Calculated properties

At the r2SCAN level, manganese on the silicon site (site 2 of 3) in Nb5 Si3 (#69) (sublattice concentration 1/12) shows a near-Fermi-level density of states (DOS, window half-width ≈ 0.4 eV) of 0.399 states/eV per atom, a spin polarization near the Fermi level of -8.18 %, a net spin magnetic moment per cell of 3.877 Bohr magnetons and a maximum spin magnetic moment on a single atom of 3.253 Bohr magnetons.

At the HSE06 level, Zn4Hg4SeSTe6 (Cm) (remark: doubtful: it includes the strain energy of another functional's geometry) shows a mixing energy relative to Zn2Hg2STe3 and Zn2Hg2SeTe3 in the R3m structure of -0.115 meV/atom.

According to MACE-MPA-0+D3(BJ) (machine-learned potential), a sheet of HfPt2S3Se3 (Cm) (1 layer) has a ΔE_f of -0.6 eV per atom.

At the PET-OMat-S (machine-learned potential) level, the (10-11) surface of Fe3SnGe (R-3m) (4.2 Å film) shows a γ_surf of 1.1 J m⁻².

At the vdW-DF-C09 level, the (101) face of Ca1 Co4 La1 P4 (#123) (14.2 Å thick film) shows a magnetic moment of 0.1 μB per atom.

According to HSE06, ScAlAs2S8 (P-4) has a calculated band gap E_g of 2.5 eV.

According to LDA, silicon on the aluminum site in Al1 As4 Ga1 In2 (#156) (sublattice concentration 1/4) has a calculated energy gap between occupied and unoccupied states of 0.000 eV.

According to PET-OMat-S (machine-learned potential), V substituting for Ga in wurtzite GaN (P63mc) (1 in 24) has a ΔE_sub of 0.3 eV.